DFT results

gas-phase protolysis TaH3Cp2 + HCl → TaH3CpCl + CpH by ωB97X-D3(BJ) => entropy of activation at 298 K and 1 bar (singlet pathway, from separated reactants) -131.7 J/(mol K), ΔZPVE from the separated reactants to the singlet TS 10.2 kJ mol⁻¹
the gas-phase ligand exchange SiH2I2 + SiH2I2 → SiHI3 + SiH3I by ωB97X-D3(BJ) => entropy of activation at 298 K and 1 bar (singlet pathway, from separated reactants) -173.3 J/(mol K), ΔZPVE from the separated reactants to the singlet TS 0.6 kJ mol⁻¹
gas-phase protolysis Pt(CH3)3Cp + HBr → Pt(CH3)3Br + CpH by ωB97X-D3(BJ) => entropy of activation at 298 K and 1 bar (singlet pathway, from separated reactants) -153.5 J/(mol K), ΔZPVE from the separated reactants to the singlet TS 2.7 kJ mol⁻¹
gas-phase protolysis Sc(Me-amd)Cp2 + N2H4 → Sc(NH2NH)Cp2 + HMe-amd, HMe-amd: N,N'-dimethylacetamidine, Me-amd: N,N'-dimethylacetamidinate by ωB97X-D3(BJ) => entropy of activation at 298 K and 1 bar (singlet pathway, from separated reactants) -204.9 J/(mol K), ΔZPVE from the separated reactants to the singlet TS -0.6 kJ mol⁻¹
protonolysis reaction RhCl3(g) + H2O2(g) → Rh(OOH)Cl2(g) + HCl(g) by ωB97X-D3(BJ) (remark: a ground state's spin is unsure) => entropy of activation at 298 K and 1 bar (singlet pathway, from separated reactants) -173.3 J/(mol K), ΔZPVE from the separated reactants to the singlet TS -5.3 kJ mol⁻¹
protonolysis reaction AlH(CH3)F(g) + HF(g) → AlHF2(g) + CH4(g) by ωB97X-D3(BJ) => entropy of activation at 298 K and 1 bar (singlet pathway, from separated reactants) -141.9 J/(mol K), ΔZPVE from the separated reactants to the singlet TS 3.7 kJ mol⁻¹
the gas-phase protolysis Ti(CH3CH(CH3)O)4 + N2H4 → Ti(CH3CH(CH3)O)3(NH2NH) + CH3CH(CH3)OH by ωB97X-D3(BJ) => entropy of activation at 298 K and 1 bar (singlet pathway, from separated reactants) -194.1 J/(mol K), ΔZPVE from the separated reactants to the singlet TS -5.4 kJ mol⁻¹
gas-phase oxidative addition Ru(Me-amd)2(CO) + CH3OH → RuH(Me-amd)2(CH3O)(CO), Me-amd: N,N'-dimethylacetamidinate by ωB97X-D3(BJ) => entropy of activation at 298 K and 1 bar (singlet pathway, from separated reactants) -194.2 J/(mol K), ΔZPVE from the separated reactants to the singlet TS -1.0 kJ mol⁻¹
gas-phase oxygen transfer Ir(hfac)(CO) + N2O → IrO(hfac)(CO) + N2, hfac: hexafluoroacetylacetonate by ωB97X-D3(BJ) => entropy of activation at 298 K and 1 bar (singlet pathway, from separated reactants) -141.0 J/(mol K), ΔZPVE from the separated reactants to the singlet TS -5.9 kJ mol⁻¹
homogeneous gas reaction in which SiCl2(CH3)2 and Al(CH3)3 swap ligands to yield SiCl(CH3)3 and Al(CH3)2Cl by ωB97X-D3(BJ) => entropy of activation at 298 K and 1 bar (singlet pathway, from separated reactants) -196.3 J/(mol K), ΔZPVE from the separated reactants to the singlet TS 10.5 kJ mol⁻¹
gas-phase protolysis MoH2Cp2 + HBr → MoHCp2Br + H2 by ωB97X-D3(BJ) => entropy of activation at 298 K and 1 bar (singlet pathway, from separated reactants) -134.1 J/(mol K), ΔZPVE from the separated reactants to the singlet TS 3.8 kJ mol⁻¹
addition reaction MoO2Br2 + H2S → MoO(OH)(SH)Br2 in the gas phase by ωB97X-D3(BJ) => entropy of activation at 298 K and 1 bar (singlet pathway, from separated reactants) -151.7 J/(mol K), ΔZPVE from the separated reactants to the singlet TS -0.4 kJ mol⁻¹